First-principles data

Compound; Symmetry; Case; Theory; Remark; Result
Zn and Zr co-doped wurtzite GaN (16.7% and 16.7% of cation sites, respectively); -; (0001) film at +2% biaxial strain, one quasi-random Ga32Zn8Zr8N48 cell; r2SCAN+rVV10; not checked against measurements; "a 3.332 Å; c-axis lattice constant 5.122 Å"
abstraction reaction SiH(CH3)3 + H → SiH(CH2)(CH3)2 + H2 in the gas phase; -; -; ωB97M-V//ωB97X-D3(BJ); -; "κ_Eckart (highest TS, 100 °C) 4.2; κ_Eckart (highest TS, 200 °C) 2.4; κ_Eckart (highest TS, 300 °C) 1.8; κ_Eckart (highest TS, 400 °C) 1.5"
Ru(0001) surface covered by disordered RuO2 with 3.8 OH/nm² (Ru native-oxide model); -; "bis(ethylcyclopentadienyl)ruthenium adsorbed on a full inhibitor layer of (dimethylamino)trimethylsilane (bound by SiMe3(NMe2) + H* → SiC3H9* + C2H7N; 2.5 per nm²), 1.57 nm² cell"; rev-vdW-DF2//r2SCAN+rVV10; "not checked against measurements; its electronic state is in doubt; one patch of a glass that a learned potential made"; adsorption energy for molecular (undissociated) adsorption, negative if favorable -0.62 eV
pair of neutral Sc and Ba atoms in vacuum; -; lowest electronic state found, spin-unrestricted; scalar-relativistic r2SCAN; spin-contaminated, so the true ground state's may differ; net number of unpaired electrons at 0.4 Å 1
the gas-phase reaction Zn(NH2)2 → Zn(NH2) + NH2; -; -; a collision-limit estimate on ωB97M(2)//PBE0-D3(BJ); not checked against measurements; "log10 of the upper limit to the high-pressure-limit rate constant (s⁻¹) at 200 °C -22.1; log10 of the upper limit to the high-pressure-limit rate constant (s⁻¹) at 300 °C -15.2; log10 of the upper limit to the high-pressure-limit rate constant (s⁻¹) at 400 °C -10.3"
electron-induced dipolar dissociation of gaseous WO(NH2)2 into O⁻ and W(NH2)2⁺; -; -; PBE0-D3(BJ)//ωB97X-D3(BJ); not checked against measurements; 0 K thermochemical threshold energy 12.83 eV
WO2(C2H5)Cl* dissociation to WO2(C2H4)Cl* + H* at the (110) surface of tungsten; -; -; rev-vdW-DF2; -; "d(C–H) at the transition state for the bond being cleaved 1.58 Å; rigid-slab imaginary frequency at the first-order saddle point, given as a positive number 1097 cm⁻¹; Bader charge on the adsorbate in the transition state (net) -2.23 e; ΔZPE‡ (forward) -0.20 eV"
a regular Zn-O bond near the interface of amorphous HfO2 on amorphous InGaZn4O7; -; 1.9 Å into the amorphous InGaZn4O7 from interface 2, total charge 0, reaction: among the atoms of Zn-O + HF, a step that breaks Zn-O, Zn-F, O-Hf, Hf-O and O-H and forms Zn-F, O-Hf, O-H and Hf-O; r2SCAN+rVV10 + transition-state theory with a kT/h prefactor; "one path at one site in one model; a more direct path may be much lower; may include a change elsewhere in the stack; an end point may not be fully relaxed; not checked against measurements"; "order of magnitude, log10(k/s⁻¹), of the forward rate with zero-point vibrational energy correction at 125 °C -2.1; order of magnitude, log10(k/s⁻¹), of the forward rate with zero-point vibrational energy correction at 400 °C 4.3; log10(k_reverse [s⁻¹]) at 125 °C, incl. ZPE 3.0; log10(k_reverse [s⁻¹]) at 400 °C, incl. ZPE 7.3"
pseudomorphic Pt overlayer on Rh(110); -; -; GGA-PBEsol; "the same calculation in r2SCAN+rVV10 missed its lab check on wetting; the program warned about an electronic state"; −E_ads per atom for the first monolayer, relative to free atoms (positive = bound) 6.74 eV
clean C54-TiSi2(001); -; "O atom (bonded to Ru, and to Ti of the surface; one of 2 alike) of intact adsorbed RuO4, coverage 0.64 per nm²"; r2SCAN on r2SCAN+rVV10 geometries; "the thin slab distorts; the surface is metastable, as it has a lower form; partly dissociated, with a bond stretched by over 18%; at best metastable, as a reacted form is lower; a bond of the surface opens"; "initial-state Bader charge of O (no core hole) -0.97 e; O Bader charge (core-hole state, incl. hole charge) -0.68 e; adsorbate's uptake of Bader electrons in response to core ionisation (overstates the charge transfer) 0.79; spread of the O 1s initial-state shifts across like atoms (highest minus lowest) 0.18 eV"
loss of one H atom from adsorbed CH2NH2 to the surface, forming CHNH2* and H*, on Si-terminated NiSi2(111); -; -; optB88-vdW//rev-vdW-DF2; not checked against measurements; ΔrE for separately adsorbed species 0.63 eV
3C-SiC; F-43m; vacancy of C next to a vacancy of C, 3C polytype, charge +1, spin 1/2, about Cs symmetry, nucleus: C with 4 Si at 1.87 to 1.90 Å, 1.87 Å from the atom with the most spin, mean of 2 alike, the lower in isotropic coupling's size of 2 such; r2SCAN on HSE06 geometries; in a test radical the isotropic part was over 25% off the all-electron value; "isotropic HFCC for ¹³C 13.0 MHz; ¹³C anisotropic hyperfine parameter b (A∥ = a + 2b) 2.07 MHz"